DFT results

orthorhombic Ca2BiPO6 in Cmc2_1, no. 36 by MACE-MPA-0+D3(BJ) (machine-learned potential) -> shear modulus (Hill average) 34.48 GPa, Young's modulus (Hill average) 89.52 GPa, highest zone-centre vibration of the computed cell 999.0 cm⁻¹, Poisson's ratio (Hill average) 0.298, longitudinal speed of sound in a polycrystal 4.947 km/s, transverse speed of sound in a polycrystal 2.653 km/s
monoclinic Sc6Mn3Al2GaC3 in C2/m, no. 12 by PET-OMat-S (machine-learned potential) -> shear modulus (Hill average) 82.94 GPa, Young's modulus (Hill average) 204.7 GPa, highest zone-centre vibration of the computed cell 776.0 cm⁻¹, energy of mixing from Sc2MnGaC and Sc2MnAlC in the P4/mmm structure -0.724 meV/atom, Poisson's ratio (Hill average) 0.234, longitudinal speed of sound in a polycrystal 7.461 km/s
tetragonal ZnCuS2 in P-4m2, no. 115 by r²SCAN -> shear modulus (Hill average) 25.73 GPa, Young's modulus (Hill average) 69.95 GPa, Poisson's ratio (Hill average) 0.359, longitudinal speed of sound in a polycrystal 5.189 km/s, transverse speed of sound in a polycrystal 2.431 km/s, elastic Debye temperature 308.6 K
monoclinic Cu4Cd2SnSiS2Se6 in Cm, no. 8 by PET-OMAD-S+D3(BJ) (machine-learned potential) -> shear modulus (Hill average) 21.27 GPa, Young's modulus (Hill average) 58.15 GPa, highest zone-centre vibration of the computed cell 457.7 cm⁻¹, energy of mixing from Cu2CdSnSSe3 and Cu2CdSiSSe3 in the Cm structure 7.915 meV/atom, Poisson's ratio (Hill average) 0.367, longitudinal speed of sound in a polycrystal 4.227 km/s
Ba2Sr2SeTe3 in Cmmm by PBEsol+D3(BJ) -> shear modulus (Hill average) 22.49 GPa, Young's modulus (Hill average) 56.71 GPa, Poisson's ratio (Hill average) 0.261, longitudinal speed of sound in a polycrystal 3.633 km/s, transverse speed of sound in a polycrystal 2.067 km/s, elastic Debye temperature 207.3 K
rhombohedral Ti6HfCN6 in R3m, no. 160 by PET-OMat-S (machine-learned potential) -> shear modulus (Hill average) 158.7 GPa, Young's modulus (Hill average) 396.3 GPa, elastic constant C11 469.6 GPa, elastic constant C12 157.0 GPa, elastic constant C13 164.6 GPa, elastic constant C33 451.4 GPa
tetragonal PtAgCu2 in P4/mmm, no. 123 by EAM (force field) (remark: doubtful: it relaxed to a cell whose proportions differ from the given one's by over 8%) -> shear modulus (Hill average) 47.91 GPa, Young's modulus (Hill average) 128.2 GPa, elastic constant C11 212.2 GPa, elastic constant C12 75.67 GPa, elastic constant C13 112.3 GPa, elastic constant C33 165.3 GPa
orthorhombic YBi3O4Se2 in Amm2, no. 38 by SevenNet-l3i5 (machine-learned potential) -> shear modulus (Hill average) 25.87 GPa, Young's modulus (Hill average) 69.46 GPa, highest zone-centre vibration of the computed cell 501.2 cm⁻¹, energy of mixing from Bi2O2Se and Y2O2Se in the I4/mmm structure 2.187 meV/atom, Poisson's ratio (Hill average) 0.342, longitudinal speed of sound in a polycrystal 3.619 km/s
orthorhombic Y2PdAuAl4 in Amm2, no. 38 by PET-MAD-S 1.6 (machine-learned potential) -> shear modulus (Hill average) 57.13 GPa, Young's modulus (Hill average) 141.8 GPa, Poisson's ratio (Hill average) 0.241, longitudinal speed of sound in a polycrystal 5.122 km/s, transverse speed of sound in a polycrystal 2.990 km/s, elastic Debye temperature 369.1 K
trigonal Nb5MoN6 in P-31m, no. 162 by PET-MAD-S 1.6 (machine-learned potential) -> shear modulus (Hill average) 208.1 GPa, Young's modulus (Hill average) 503.4 GPa, highest zone-centre vibration of the computed cell 550.0 cm⁻¹, energy of mixing from MoN and NbN in the P63/mmc structure -12.67 meV/atom, Poisson's ratio (Hill average) 0.209, longitudinal speed of sound in a polycrystal 8.253 km/s
orthorhombic Ti3MoPt in Cmcm, no. 63 by EAM (force field) -> shear modulus (Hill average) 50.93 GPa, Young's modulus (Hill average) 138.1 GPa, Poisson's ratio (Hill average) 0.356, longitudinal speed of sound in a polycrystal 5.148 km/s, transverse speed of sound in a polycrystal 2.434 km/s, elastic Debye temperature 318.4 K
Ga5P4Sb in Cm by SevenNet-0 (machine-learned potential) -> shear modulus (Hill average) 27.45 GPa, Young's modulus (Hill average) 72.60 GPa, Poisson's ratio (Hill average) 0.322, Vickers hardness (empirical estimate) 4.146 GPa, longitudinal speed of sound in a polycrystal 4.846 km/s, transverse speed of sound in a polycrystal 2.482 km/s
orthorhombic MgZr3Pt2PdAl2 in Amm2, no. 38 by MACE-MPA-0 (machine-learned potential) -> shear modulus (Hill average) 40.01 GPa, Young's modulus (Hill average) 109.2 GPa, Poisson's ratio (Hill average) 0.364, longitudinal speed of sound in a polycrystal 4.684 km/s, transverse speed of sound in a polycrystal 2.165 km/s, elastic Debye temperature 275.3 K
tetragonal Al2PAs in P4/mmm, no. 123 by MACE-MPA-0 (machine-learned potential) -> shear modulus (Hill average) 47.23 GPa, Young's modulus (Hill average) 122.0 GPa, elastic constant C11 157.2 GPa, elastic constant C12 78.30 GPa, elastic constant C13 57.05 GPa, elastic constant C33 176.4 GPa
tetragonal NbV5C4 in P4/m, no. 83 by HSE (remark: doubtful) -> shear modulus (Hill average) 175.4 GPa, Poisson's ratio (Hill average) 0.262, longitudinal speed of sound in a polycrystal 8.914 km/s, transverse speed of sound in a polycrystal 5.060 km/s, elastic Debye temperature 788.4 K
hexagonal Hf3Pd2In3 in P-62m, no. 189 by SevenNet-0 (machine-learned potential) -> shear modulus (Hill average) 20.13 GPa, Young's modulus (Hill average) 57.28 GPa, elastic constant C11 149.8 GPa, elastic constant C12 116.8 GPa, elastic constant C13 108.7 GPa, elastic constant C33 143.1 GPa
PdAu5Cu8 in Cmmm by SevenNet-0 (machine-learned potential) -> shear modulus (Hill average) 26.97 GPa, Young's modulus (Hill average) 75.92 GPa, highest zone-centre vibration of the computed cell 216.5 cm⁻¹, Poisson's ratio (Hill average) 0.407, longitudinal speed of sound in a polycrystal 3.621 km/s, transverse speed of sound in a polycrystal 1.433 km/s
Nb4Pd8TlInGa2 in Fmmm by PET-MAD-S 1.6 (machine-learned potential) -> shear modulus (Hill average) 42.04 GPa, Young's modulus (Hill average) 114.2 GPa, highest zone-centre vibration of the computed cell 235.0 cm⁻¹, energy of mixing from Nb2Pd4InGa and Nb2Pd4TlGa in the Pmmm structure 3.715 meV/atom, Poisson's ratio (Hill average) 0.358, longitudinal speed of sound in a polycrystal 4.222 km/s
Sc5CuS8 in F-43m by PET-MAD-S 1.6 (machine-learned potential) -> shear modulus (Hill average) 27.25 GPa, Young's modulus (Hill average) 72.92 GPa, elastic constant C11 100.2 GPa, elastic constant C12 62.23 GPa, elastic constant C44 34.73 GPa, Poisson's ratio (Hill average) 0.338
Co4Ni3Pd in P-6m2 by EAM (force field) -> shear modulus (Hill average) 61.16 GPa, Young's modulus (Hill average) 164.1 GPa, elastic constant C11 263.6 GPa, elastic constant C12 149.7 GPa, elastic constant C13 109.0 GPa, elastic constant C33 293.4 GPa
trigonal Zr6CO2 in P-31m, no. 162 by SevenNet-0 (machine-learned potential) -> shear modulus (Hill average) 18.23 GPa, Young's modulus (Hill average) 52.49 GPa, elastic constant C11 208.0 GPa, elastic constant C12 123.8 GPa, elastic constant C13 119.3 GPa, elastic constant C33 174.6 GPa
orthorhombic Hg3Zn2Te5 in Imm2, no. 44 by PET-OMAD-S (machine-learned potential) -> shear modulus (Hill average) 14.43 GPa, Young's modulus (Hill average) 38.90 GPa, Poisson's ratio (Hill average) 0.348, longitudinal speed of sound in a polycrystal 2.941 km/s, transverse speed of sound in a polycrystal 1.420 km/s, elastic Debye temperature 150.0 K
cubic WO3 by r²SCAN -> shear modulus (Hill average) 135.0 GPa, Young's modulus (Hill average) 344.2 GPa, elastic constant C11 662.8 GPa, elastic constant C12 51.69 GPa, elastic constant C44 72.43 GPa, Poisson's ratio (Hill average) 0.275
orthorhombic Zr2ZnO in Cmcm, no. 63 by MACE-MPA-0 (machine-learned potential) -> shear modulus (Hill average) 59.51 GPa, Young's modulus (Hill average) 156.7 GPa, Poisson's ratio (Hill average) 0.317, longitudinal speed of sound in a polycrystal 5.671 km/s, transverse speed of sound in a polycrystal 2.935 km/s, elastic Debye temperature 389.4 K
chalcopyrite CuGaSe2 by GGA-PBEsol -> shear modulus (Hill average) 30.73 GPa, Young's modulus (Hill average) 80.51 GPa, elastic constant C11 96.43 GPa, elastic constant C12 57.97 GPa, elastic constant C13 57.87 GPa, elastic constant C33 95.61 GPa
tetragonal Ca5Zn4Ga in P4/mmm, no. 123 by PET-OMat-S (machine-learned potential) -> shear modulus (Hill average) 22.55 GPa, Young's modulus (Hill average) 54.80 GPa, elastic constant C11 53.16 GPa, elastic constant C12 22.61 GPa, elastic constant C13 20.71 GPa, elastic constant C33 54.40 GPa
Cu2CdO4 in I41/a by SG4 -> shear modulus (Hill average) 50.74 GPa, Young's modulus (Hill average) 135.9 GPa, elastic constant C11 188.3 GPa, elastic constant C12 93.55 GPa
monoclinic Cu2HgSiSSe3 in Cm, no. 8 by SevenNet-l3i5 (machine-learned potential) -> shear modulus (Hill average) 20.13 GPa, Young's modulus (Hill average) 54.26 GPa, Poisson's ratio (Hill average) 0.348, longitudinal speed of sound in a polycrystal 3.857 km/s, transverse speed of sound in a polycrystal 1.864 km/s, elastic Debye temperature 221.3 K
hexagonal Ti2PtAl3 in P6_3/mmc, no. 194 by EAM (force field) (remark: doubtful: it relaxed to a cell whose proportions differ from the given one's by over 8%) -> shear modulus (Hill average) 21.31 GPa, Young's modulus (Hill average) 59.64 GPa, elastic constant C11 130.0 GPa, elastic constant C12 78.87 GPa, elastic constant C13 85.36 GPa, elastic constant C33 132.4 GPa
monoclinic Ti2Co3Ir2Pt in C2/m, no. 12 by MACE-MPA-0 (machine-learned potential) -> shear modulus (Hill average) 122.0 GPa, Young's modulus (Hill average) 312.7 GPa, highest zone-centre vibration of the computed cell 264.8 cm⁻¹, energy of mixing from Ti2Co3Ir3 and Ti2Co3Pt3 in the R-3m structure -0.709 meV/atom, Poisson's ratio (Hill average) 0.281, longitudinal speed of sound in a polycrystal 5.531 km/s
Cs2Rh2SeS3 in Cm by GGA-PBEsol -> shear modulus (Hill average) 36.25 GPa, Young's modulus (Hill average) 92.19 GPa, highest zone-centre vibration of the computed cell 324.2 cm⁻¹, energy of mixing from CsRhSe2 and CsRhS2 in the R-3m structure 7.117 meV/atom, Poisson's ratio (Hill average) 0.272, longitudinal speed of sound in a polycrystal 4.380 km/s
tetragonal CdZnTe2 in I-42d, no. 122 by Stillinger-Weber (force field) -> shear modulus (Hill average) 20.31 GPa, Young's modulus (Hill average) 53.39 GPa, elastic constant C11 68.77 GPa, elastic constant C12 35.03 GPa, elastic constant C13 38.07 GPa, elastic constant C33 71.01 GPa